Computed values

rVV10 gives a sheet of NbSn$_2$S$_6$ in #162 (1L nanosheet) a cleavage energy E$_{cl}$ of 0.4 J m-2.
HSE06 gives the (100) surface of LiGdO$_2$ in #62 (t$_{film}$ = 11.3 Å) a maximum atom-resolved spin moment of 6.842 μ_B.
r2SCAN+rVV10 predicts that the (11$\bar{2}$0) surface of Y$_2$CN$_2$O$_2$ in #164 (t$_{film}$ = 3.7 Å) has a surface energy γ of 1.1 J m-2.
GGA-PBEsol gives the (010) surface of BaAuSbTe3 in P21/m (4.4 Å film) an ionization potential of 4.5 eV.
rVV10 gives a neutral S vacancy in WSSe in Pnma (24-atom cell, from the pure elements) an energy of formation of 3.4 eV.
PBE0 gives Bi substituting for Sb (13-fold site) in Ti2Fe3Sb2 in R3m (1 in 8) a calculated maximum bandgap in the neighbourhood of the Fermi energy of 2.387 eV and a calculated energy gap between occupied and unoccupied states of 2.387 eV.
GGA-PBEsol gives the (101) surface of Co$_5$BSi$_2$ in #140 (t$_{film}$ = 5.8 Å) an average DOS within approximately ±0.2 eV of the Fermi level of 1.022 states/eV per atom, a spin polarization around the Fermi energy of -43.90 % and a maximum atom-resolved spin moment of 1.027 μ_B.
r²SCAN predicts that the neutral Ru vacancy ($\mathrm{V_{Ru}}$) (next to 8 Ru and 4 W) in W$_2$Ru$_5$Ir in #139 (supercell of 32 atoms) has an average DOS within approximately ±0.4 eV of the Fermi level of 0.781 states/eV per atom.
r2SCAN+D3(BJ) predicts that a sheet of ScAgP2Se6 in P-31c (2 layers) has an EA of 4.0 eV.
LDA predicts that Cd substituting for Pd (next to 2 Mg, 4 Mn and 6 Pd) in MgMn2Pd5 in C2/m (1 in 20) has an average DOS within approximately ±0.4 eV of the Fermi level of 0.501 states/eV per atom, a spin polarization around the Fermi energy of 0.29 %, a total magnetic moment per cell of 0.276 μ_B and a maximum atom-resolved spin moment of 3.583 μ_B.
r2SCAN+rVV10 predicts that a neutral Si vacancy (next to 8 Mo and 2 Si) in Mo9NiSi6 in C2 (32-atom cell) has an average DOS within approximately ±0.4 eV of the Fermi level of 0.572 states/eV per atom.
GGA-PBEsol predicts that the (010) surface of MoCr in #65 (t$_{film}$ = 8.5 Å) has an electron work function of 4.7 eV.